First-principles data

Formula & Functional & net change in energy since the start [eV] \\
\hline
Si: silicon with 1 C, 2 O and 2 H added, structure 70e702 & PBEsol & -0.02 \\
HfO2: polar orthorhombic HfO2 with 1 O, 1 Y and 2 H added, and 1 Hf removed, in charge state +1, structure b90c49 & PBEsol & -0.21 \\